Computed values

GGA-PBEsol run on interstitial O at the Σ75 (3 -4 0)/(2 -11 10) 52.2° asymmetric grain boundary in CsCl-type RuAl, stability rank 115 (of 127 sites, from the most stable down) by ML interatomic potential, 0.75 solute atoms per nm² of area (remark: not checked against measurements) finished: E_seg (vs. most stable site in bulk RuAl, negative = bound) = 0.41 eV